When the (001) surface of Al3Zn2 (C2/m) (11.9 Å film) is calculated with GGA-PBEsol, the work function φ is 4.26 eV.